First-principles data

According to r²SCAN, SrTiAsF in P4/nmm has a transport spin polarisation of 13 %.
According to r2SCAN+rVV10, Ca4GeBr5 in C2/m has a transport spin polarisation of 4 %.
According to r2SCAN+U, Ba2NiOsO6 in P-3m1 has a transport spin polarisation of 62 %.
At the r2SCAN+U level, Ba2Cu3RhF12 in R-3m shows a transport spin polarisation of -100 %.